First-principles data

compound & symmetry & case & method & remark & result & measured \\
\hline
RuIrGe & P4/nmm & - & PBE & doubtful: it includes the strain energy of another functional's geometry & energy of formation 0.12 eV/atom & - \\
Sc2GaN3 & P-6m2 & - & HSEsol & - & calculated band gap 1.92 eV & - \\
In₃P₂Sb & P3m1 & - & r2SCAN & - & elastic constant C44 24.76 GPa; Poisson's ratio (Hill average) 0.284; Vickers hardness (empirical estimate) 4.293 GPa; longitudinal speed of sound in a polycrystal 4.302 km/s; transverse speed of sound in a polycrystal 2.363 km/s; elastic Debye temperature 256.1 K & - \\
β1-trinickel silicide & - & under biaxial strain of +2.4% in the (111) plane & PBEsol & - & lattice constant a 3.499 Å; density 7.920 g/cm³; mean distance to the nearest neighbour 2.442 Å; shortest distance from Ni to its first shell of neighbours 2.442 Å; longest distance from Ni to its first shell of neighbours 2.506 Å; strain normal to the (111) plane -1.514 % & unstrained Ni3Si (Cu3Au type, Pm-3m): a = 3.507 Å; unstrained Ni3Si (Pm-3m): density = 7.91 g/cm³ (X-ray) \\
TlNiHf₂F₁₁ & P1̄ & - & PBE+U & - & net moment 0.13 μB/atom & - \\
K₃Mo₂O₇I & P6₃/mmc & keeping the K₃Mo₂O₇Br lattice & PBEsol & - & static permittivity 9.1 & - \\
Al₃B₅Sb₈ & Imm2 & - & rev-vdW-DF2 & - & energy of formation 0.59 eV/atom & - \\
MoVTe2Se2 & P3m1 & +1% biaxial strain in the (0001) plane & rev-vdW-DF2 & - & net moment 0.13 μB/atom & - \\